Simulation summary

Compound & Symmetry & Theory & Remark & Result \\
\hline
Y4ZrZn5 & P4/mmm & DFT-r2SCAN & - & bulk modulus B 72 GPa \\
Co6 Mn5 Mo1 & Immm & DFT-r2SCAN & - & resistivity–mean free path product along the worst axis 18.8 ×10⁻¹⁶ Ω m²; transport spin polarization 62 % \\
zircon-type TmVO4 & - & DFT-r2SCAN & 4f levels left out & hydrostatic pressure coefficient of the energy gap 7.1 meV/GPa; calculated bandgap volume deformation potential α_V -1.07 eV; calculated a_V (lowest direct gap) -1.07 eV; B 151 GPa \\
Co1 Ge2 La5 & Pbam & DFT-r2SCAN & - & DOS at the Fermi level 0.57 per eV per atom \\
Mn1 Nb1 Rh1 Ti1 & P4mm & DFT-r2SCAN & - & calculated energy gap 0.00 eV \\
O33 Ru10 Sr11 & P-1 & DFT-r2SCAN & - & electron DOS effective mass 6.5 m_0; electron effective density of states (Nc) at 300 K 4.1e+20 cm⁻³; splitting between the lowest CB and the next like-spin CB 0.00 eV; effective mass of holes 8.5 m_0; m*_DOS,h 7.1 m_0; valence-band effective DOS at 300 K 4.8e+20 cm⁻³ \\
Ge4 Ir1 Ni3 Sr2 & P-4m2 & DFT-r2SCAN & - & volume magnetization μ_0M 0.017 T; Fermi-level spin polarization 12 % \\
UPtIn & P-62m & DFT-r2SCAN & - & bulk modulus B 111 GPa \\